PET-OMat-S (machine-learned potential) run on tetragonal CuAgYLa (P4mm), substitutional zinc on the copper site (Zn_Cu), 1 in 8 finished: substitution energy = -0.36 eV
r2SCAN+rVV10 run on tetragonal NiCo₃Si₈ (P4/mmm), substitutional iron on the cobalt site (Fe_Co) (site 1 of 2), 1 in 12 finished: substitution energy = 0.90 eV
AM05 run on orthorhombic Al₃Nb₂ (Fdd2), substitutional zinc on the aluminum site (Zn_Al) (10-fold site), 1 in 18 (remark: doubtful: it includes the strain energy of another functional's geometry) finished: substitution energy = 0.11 eV
SevenNet-0 (machine-learned potential) run on monoclinic Ga₅In₂P₃Sb₄ (Cm), substitutional nitrogen on the phosphorus site (N_P) (next to 4 In), 1 in 9 finished: substitution energy = 1.51 eV